Simulation summary

thallium(I) selenide (Tl2Se) (space group P-3m1, #164) by r2SCAN+rVV10 -> mean net atomic charge of Tl from Bader analysis 0.44 e, mean net atomic charge of Se from Bader analysis -0.87 e
MgNiSn2 (space group Cmmm, #65) by DFT-r2SCAN -> mean net atomic charge of Mg from Bader analysis 1.48 e, mean net atomic charge of Ni from Bader analysis -1.21 e, mean net atomic charge of Sn from Bader analysis -0.14 e
Ti4VAu3 (space group P4/mmm, #123) by DFT-r2SCAN -> mean net atomic charge of Ti from Bader analysis 1.17 e, mean net atomic charge of V from Bader analysis -0.51 e, mean net atomic charge of Au from Bader analysis -1.39 e
SrV2(PO4)2·2H2O (space group C2/m) by r2SCAN+U -> mean net atomic charge of Sr from Bader analysis 1.71 e, mean net atomic charge of V from Bader analysis 1.57 e, mean net atomic charge of H from Bader analysis 0.65 e, mean net atomic charge of P from Bader analysis 3.87 e, mean net atomic charge of O from Bader analysis -1.52 e
LiSrC3O3N3 (space group C2/c, #15) by DFT-r2SCAN -> mean net atomic charge of Li from Bader analysis 0.90 e, mean net atomic charge of Sr from Bader analysis 1.69 e, mean net atomic charge of C from Bader analysis 1.85 e, mean net atomic charge of O from Bader analysis -1.35 e, mean net atomic charge of N from Bader analysis -1.36 e
silver permanganate (AgMnO4) (space group P21/c, #14) by DFT-r2SCAN -> mean net atomic charge of Ag from Bader analysis 0.99 e, mean net atomic charge of Mn from Bader analysis 2.06 e, mean net atomic charge of O from Bader analysis -0.76 e
Pb2SCl2 (space group P-3m1) by r2SCAN+rVV10 -> mean net atomic charge of Pb from Bader analysis 1.20 e, mean net atomic charge of S from Bader analysis -1.09 e, mean net atomic charge of Cl from Bader analysis -0.66 e
C2H11N9O8 (space group Cc) by r2SCAN+rVV10 -> mean net atomic charge of C from Bader analysis 1.83 e, mean net atomic charge of H from Bader analysis 0.52 e, mean net atomic charge of O from Bader analysis -0.55 e, mean net atomic charge of N from Bader analysis -0.55 e
YPd3Ga2 (space group P63/mmc, #194) by DFT-r2SCAN -> mean net atomic charge of Y from Bader analysis 1.82 e, mean net atomic charge of Pd from Bader analysis -0.82 e, mean net atomic charge of Ga from Bader analysis 0.33 e
Y2Pd4InSi3 (space group P-4m2, #115) by DFT-r2SCAN -> mean net atomic charge of Y from Bader analysis 1.80 e, mean net atomic charge of Pd from Bader analysis -1.08 e, mean net atomic charge of In from Bader analysis 0.38 e, mean net atomic charge of Si from Bader analysis 0.11 e
ScZrF6 (space group Fm-3m, #225) by DFT-r2SCAN -> mean net atomic charge of Sc from Bader analysis 2.13 e, mean net atomic charge of Zr from Bader analysis 2.55 e, mean net atomic charge of F from Bader analysis -0.78 e
La6Mg23Sb (space group Fm-3m, #225) by DFT-r2SCAN -> mean net atomic charge of La from Bader analysis 1.08 e, mean net atomic charge of Mg from Bader analysis -0.21 e, mean net atomic charge of Sb from Bader analysis -1.74 e
KAuTe (space group P63/mmc, #194) by r2SCAN+rVV10 -> mean net atomic charge of K from Bader analysis 0.80 e, mean net atomic charge of Au from Bader analysis -0.44 e, mean net atomic charge of Te from Bader analysis -0.36 e
Hf2Zr3 (space group C2/c) by DFT-r2SCAN -> mean net atomic charge of Hf from Bader analysis -0.50 e, mean net atomic charge of Zr from Bader analysis 0.33 e
La(SO4)Cl (space group P21/c, #14) by DFT-r2SCAN -> mean net atomic charge of La from Bader analysis 2.30 e, mean net atomic charge of S from Bader analysis 4.10 e, mean net atomic charge of Cl from Bader analysis -0.71 e, mean net atomic charge of O from Bader analysis -1.42 e
C13H14Cl2N4OZn (space group P2/c, #13) by r2SCAN+rVV10 -> mean net atomic charge of Zn from Bader analysis 1.20 e, mean net atomic charge of C from Bader analysis 0.37 e, mean net atomic charge of O from Bader analysis -1.30 e, mean net atomic charge of N from Bader analysis -1.34 e, mean net atomic charge of H from Bader analysis 0.14 e, mean net atomic charge of Cl from Bader analysis -0.68 e